DFT results

- α-Sr2VO4 in I4/mmm, (001) surface, 6.3 Å film: AM05 work function 1.13 eV
- CdLi in R3̄m, (101̄0)-oriented surface, 3.5 Å thin film: GGA-PBEsol work function 3.44 eV
- InSbSe2Te, Sn substituting for Sb in a sheet, 25% Sn: GGA-PBE (remark: doubtful) work function 5.12 eV
- η-Sn₄Au in Ccce, (001)-oriented surface, 6.6 Å thin film: GGA-PBE work function 4.03 eV
- TiSe₂, nanosheet: GGA-PBE work function 5.35 eV
- AlMoB MAB phase, (001)-oriented surface, 6.2 Å thin film: GGA-PBEsol work function 4.48 eV
- CoFe, (100) film, about 8 Å thick: PBE+rVV10L work function 4.16 eV
- TaS2, neutral S vacancy in a sheet, 36-atom cell: r2SCAN meta-GGA (remark: doubtful) work function 5.15 eV